Calculated properties

HISS predicts that a nearest-neighbor H_{i}–In_{Hf} pair in monoclinic HfO2 (spin state with total moment 0 μB for defect charge 0 and 1 μB for defect charge -1) (remark: one charge is never the lowest (negative U); the host also self-traps holes; such values missed their lab check) has an Eem for hole capture at q = -1 (vertical, if radiative) of 5.24 eV.